Calculations on Zn2SiS4 (space group Pmn21) with the Wannier-Mott model (on r2SCAN's masses and permittivity) yield a binding energy of the exciton by the Wannier-Mott model of 0.112 eV and a radius of the exciton by the Wannier-Mott model of 12.5 Å.
With the Wannier-Mott model (on r2SCAN's masses and permittivity), we obtain for LiAuI₂ (space group P-42m) a binding energy of the exciton by the Wannier-Mott model of 0.154 eV and a radius of the exciton by the Wannier-Mott model of 10.6 Å.
With the Wannier-Mott model (on r2SCAN's masses and permittivity), we obtain for Cs₂CaBr₄ (space group I4/mmm) a binding energy of the exciton by the Wannier-Mott model of 0.727 eV and a radius of the exciton by the Wannier-Mott model of 3.7 Å.